Si-terminated CoSi2(111) slab with adsorbed cyclo[CH(SiI3)CHCHCHCH]
functional: r2SCAN+rVV10//rev-vdW-DF2
remark: the same calculation in rev-vdW-DF2 missed its lab check on binding energies
ΔG_ads (harmonic approximation, 200 °C, 10 Pa): 0.27 eV
ΔG_ads (harmonic approximation, 300 °C, 10 Pa): 0.59 eV
ΔG_ads (harmonic approximation, 400 °C, 10 Pa): 0.92 eV

SiF2_ads on molybdenum (110)
functional: rev-vdW-DF2
remark: this method missed its lab check on binding energies
ΔG_ads (harmonic approximation, 200 °C, 10 Pa): -1.14 eV
ΔG_ads (harmonic approximation, 300 °C, 10 Pa): -0.90 eV
ΔG_ads (harmonic approximation, 400 °C, 10 Pa): -0.65 eV

SiF2 on Si-terminated NiSi2(111)
functional: RPBE//rev-vdW-DF2
remark: the same calculation in rev-vdW-DF2 missed its lab check on binding energies
ΔG_ads (harmonic approximation, 200 °C, 10 Pa): 0.21 eV
ΔG_ads (harmonic approximation, 300 °C, 10 Pa): 0.46 eV
ΔG_ads (harmonic approximation, 400 °C, 10 Pa): 0.71 eV

SiH2I2 adsorbed on RhSi(011) (MnP type, b < a < c setting) with Si termination
functional: optB88-vdW//rev-vdW-DF2
remark: the same calculation in rev-vdW-DF2 missed its lab check on binding energies; some starts fell apart, so it may be short-lived
ΔG_ads (harmonic approximation, 200 °C, 10 Pa): 0.45 eV
ΔG_ads (harmonic approximation, 300 °C, 10 Pa): 0.70 eV
ΔG_ads (harmonic approximation, 400 °C, 10 Pa): 0.96 eV

AlH2(EtCp) adsorbed on Al/Co-terminated CoAl(110)
functional: rev-vdW-DF2
remark: this method missed its lab check on binding energies; some starts fell apart, so it may be short-lived
ΔG_ads (harmonic approximation, 200 °C, 10 Pa): -2.43 eV
ΔG_ads (harmonic approximation, 300 °C, 10 Pa): -2.11 eV
ΔG_ads (harmonic approximation, 400 °C, 10 Pa): -1.79 eV

NO/γ-TiAl(110) (Al-terminated)
functional: rev-vdW-DF2
remark: this method missed its lab check on binding energies
ΔG_ads (harmonic approximation, 200 °C, 10 Pa): -2.60 eV
ΔG_ads (harmonic approximation, 300 °C, 10 Pa): -2.34 eV
ΔG_ads (harmonic approximation, 400 °C, 10 Pa): -2.08 eV

CO2* on Al-terminated θ-CuAl2(001)
functional: r2SCAN+rVV10//rev-vdW-DF2
remark: the same calculation in rev-vdW-DF2 missed its lab check on binding energies
ΔG_ads (harmonic approximation, 200 °C, 10 Pa): -0.52 eV
ΔG_ads (harmonic approximation, 300 °C, 10 Pa): -0.27 eV
ΔG_ads (harmonic approximation, 400 °C, 10 Pa): -0.02 eV

BH2F adsorbed on Ru(0001)
functional: r2SCAN+rVV10//rev-vdW-DF2
remark: the same calculation in rev-vdW-DF2 missed its lab check on binding energies; a bond is so stretched that an adsorbate may be little more than its pieces
ΔG_ads (harmonic approximation, 200 °C, 10 Pa): -1.47 eV
ΔG_ads (harmonic approximation, 300 °C, 10 Pa): -1.23 eV
ΔG_ads (harmonic approximation, 400 °C, 10 Pa): -1.00 eV

AlF3_ads on iridium (111)
functional: optB88-vdW//rev-vdW-DF2
remark: the same calculation in rev-vdW-DF2 missed its lab check on binding energies
ΔG_ads (harmonic approximation, 200 °C, 10 Pa): -0.03 eV
ΔG_ads (harmonic approximation, 300 °C, 10 Pa): 0.22 eV
ΔG_ads (harmonic approximation, 400 °C, 10 Pa): 0.46 eV

adsorbed Al(CH3)Cl2 on Al/Rh-terminated RhAl(110)
functional: optB88-vdW//rev-vdW-DF2
remark: the same calculation in rev-vdW-DF2 missed its lab check on binding energies; some starts fell apart, so it may be short-lived
ΔG_ads (harmonic approximation, 200 °C, 10 Pa): -0.52 eV
ΔG_ads (harmonic approximation, 300 °C, 10 Pa): -0.26 eV
ΔG_ads (harmonic approximation, 400 °C, 10 Pa): -0.01 eV

CH2CH2CH2CHCH ring adsorbed on Al/Sc-terminated Al3Sc(111)
functional: r2SCAN+rVV10//rev-vdW-DF2
remark: the same calculation in rev-vdW-DF2 missed its lab check on binding energies
ΔG_ads (harmonic approximation, 200 °C, 10 Pa): 0.37 eV
ΔG_ads (harmonic approximation, 300 °C, 10 Pa): 0.65 eV
ΔG_ads (harmonic approximation, 400 °C, 10 Pa): 0.92 eV

CH3CHCH2 on Si-terminated TaSi2(10-12)
functional: r2SCAN+rVV10//rev-vdW-DF2
remark: the same calculation in rev-vdW-DF2 missed its lab check on binding energies
ΔG_ads (harmonic approximation, 200 °C, 10 Pa): 0.12 eV
ΔG_ads (harmonic approximation, 300 °C, 10 Pa): 0.40 eV
ΔG_ads (harmonic approximation, 400 °C, 10 Pa): 0.68 eV

CH3C(CH2)OH_ads on cobalt (0001)
functional: optB88-vdW//rev-vdW-DF2
remark: the same calculation in rev-vdW-DF2 missed its lab check on binding energies
ΔG_ads (harmonic approximation, 200 °C, 10 Pa): 0.24 eV
ΔG_ads (harmonic approximation, 300 °C, 10 Pa): 0.52 eV
ΔG_ads (harmonic approximation, 400 °C, 10 Pa): 0.80 eV

SiHBr3 adsorbate on the silicon-terminated (111) face of TiSi2 in the C54 structure
functional: rev-vdW-DF2
remark: this method missed its lab check on binding energies; some starts fell apart, so it may be short-lived
ΔG_ads (harmonic approximation, 200 °C, 10 Pa): 0.83 eV
ΔG_ads (harmonic approximation, 300 °C, 10 Pa): 1.09 eV
ΔG_ads (harmonic approximation, 400 °C, 10 Pa): 1.34 eV

C2H2 on Al-terminated Al3Ta(110)
functional: rev-vdW-DF2
remark: this method missed its lab check on binding energies
ΔG_ads (harmonic approximation, 200 °C, 10 Pa): -0.53 eV
ΔG_ads (harmonic approximation, 300 °C, 10 Pa): -0.27 eV
ΔG_ads (harmonic approximation, 400 °C, 10 Pa): -0.01 eV

CHCCHO_ads on copper (111)
functional: r2SCAN+rVV10//rev-vdW-DF2
remark: the same calculation in rev-vdW-DF2 missed its lab check on binding energies
ΔG_ads (harmonic approximation, 200 °C, 10 Pa): -0.93 eV
ΔG_ads (harmonic approximation, 300 °C, 10 Pa): -0.65 eV
ΔG_ads (harmonic approximation, 400 °C, 10 Pa): -0.36 eV